First-principles data

- N$_2$O* dissociation to NO* and N* on the Ru(0001) surface at a Cp precoverage of 1.9 nm⁻², slab cell with a surface area of 1.59 nm²: harmonic transition-state theory on r2SCAN+rVV10//rev-vdW-DF2 (remark: the same calculation in rev-vdW-DF2 missed its lab check on clean surfaces' barriers) log10 of the forward rate constant in s⁻¹ (200 °C) 11.0, log10 of the forward rate constant in s⁻¹ (300 °C) 11.4, log10 of the forward rate constant in s⁻¹ (400 °C) 11.6, log10 of the backward rate constant in s⁻¹ (300 °C, per site at unit coverages) -6.9, log10 of the reaction probability per collision from the gas (300 °C, if the layer doesn't block it) 0.0
- the reaction AlH(CH3)2* → AlH(CH3)* + CH3* on Al-terminated RuAl(100) precovered with 2.5 (EtCp) per nm², 1.61 nm² cell: harmonic transition-state theory on optB88-vdW//rev-vdW-DF2 (remark: the same calculation in rev-vdW-DF2 missed its lab check on clean surfaces' barriers; the layer rearranges into a higher form than its reference, and a lower one may exist; the barrier may be too high, as the path starts above the reactants' lowest state; the search may have missed a lower arrangement of the layer; the barrier may be too low, as DFT didn't follow the whole path) log10 of the forward rate constant in s⁻¹ (200 °C) -2.5, log10 of the forward rate constant in s⁻¹ (300 °C) 0.2, log10 of the forward rate constant in s⁻¹ (400 °C) 2.2, log10 of the backward rate constant in s⁻¹ (300 °C, per site at unit coverages) 2.3
- *CH$_3$CH$_2$I → *CH$_2$CH$_2$I + *H on CH$_2$CHCH$_2$*-precovered Ir(111), 2.9 CH$_2$CHCH$_2$* nm⁻², slab cell with a surface area of 1.03 nm²: harmonic transition-state theory on rev-vdW-DF2 (remark: this method missed its lab check on clean surfaces' barriers; the layer rearranges into a higher form than its reference, and a lower one may exist; further bonds break past the saddle) log10 of the forward rate constant in s⁻¹ (200 °C) 10.6, log10 of the forward rate constant in s⁻¹ (300 °C) 11.0, log10 of the forward rate constant in s⁻¹ (400 °C) 11.3, log10 of the backward rate constant in s⁻¹ (300 °C, per site at unit coverages) 11.5
- reaction Rh(CH2CHCHCH2)(Cp)* → Rh(Cp)* + CH2CHCHCH2* on Rh(211) precovered with 7.9 NH per nm², slab cell with a surface area of 1.78 nm²: harmonic transition-state theory on rev-vdW-DF2 (remark: this method missed its lab check on clean surfaces' barriers; may be too fast, as any rise to the separated fragments isn't counted) log10 of the forward rate constant in s⁻¹ (200 °C) 5.9, log10 of the forward rate constant in s⁻¹ (300 °C) 7.0, log10 of the forward rate constant in s⁻¹ (400 °C) 7.7, log10 of the reaction probability per collision from the gas (300 °C, if the layer doesn't block it) -2.5